Calculated properties

formula & symmetry & functional & result \\
\hline
Sc6Ni2Si & Immm & DFT-r2SCAN & calculated density 3.97 g/cc; formation energy with respect to competing phases 39 meV atom⁻¹; cohesive energy 4.66 eV atom⁻¹; density of states at the Fermi energy 0.68 per eV per atom \\
(011)-oriented GeSeS surface & I212121 & DFT-r2SCAN & γ_surf 0.5 J/m² \\
B2 LaIn & - & r²SCAN with the coupling to phonons & Sommerfeld coefficient γ (r2SCAN, SOC-corrected where applicable) 2.45 mJ/(mol K²) \\
LiSb4Se7 & P-3m1 & r²SCAN+rVV10, from the Fermi surface & mean free-carrier plasma frequency ω_pl 1.67 eV \\
ordered Sr0.5Ca1.5Si & P21/m & DFT-HSE06 & theoretical smallest direct gap 0.78 eV \\
C15b ZrNi5 & - & DFT-r2SCAN & incompressibility 197 GPa \\
CoCrO4 & Cmcm & PBEsol+DMFT at 600 K with no U on the anions, paramagnetic, at long wavelengths & DMFT refractive index n in the long-wavelength limit 2.559 \\
Pt2SnBi3 & R-3 & r²SCAN+rVV10 & median-to-maximum ratio of the plasma frequencies along the three principal axes 0.87; solar absorptance of a flat surface 34 %; visible light transmission (VLT) at 200 nm film thickness 0.00 %; localised surface plasmon Q factor (−ε_1/ε_2) for 555 nm light 0.30; reflectivity at 555 nm 64 %; absolute reflectance anisotropy between polarizations at 555 nm 1 points \\